Computed values

With r²SCAN, we obtain for the neutral Zn vacancy (V_Zn) (site 1 of 2) in MnNiZn6 (space group P4/mmm, no. 123) (32-site supercell, all Δμ = 0 relative to the elemental phases) an energy of formation of 0.97 eV.

Calculations on a neutral H interstitial (H_i) in AgGa9Y2 (space group P4/mmm, no. 123) (24-atom supercell) with PBEsol yield a maximum displacement of a host atom from its unrelaxed position of 0.520 Å.

Calculations on the neutral Ba vacancy (V_Ba) in BaSiSr (space group F-43m, no. 216) (24-site supercell, all Δμ = 0 relative to the elemental phases) with WC (remark: doubtful: it includes the strain energy of another functional's geometry) yield an energy of formation of 2.17 eV.

Calculations on a (100) film of As2CoLaNi (≈8-Å-thick layer) with PBEsol yield a near-Fermi-level density of states (DOS, window half-width ≈ 0.2 eV) of 0.822 states/eV per atom, a spin polarization P close to the Fermi level of -13.41 % and a maximum spin magnetic moment on a single atom of 0.528 μ_B.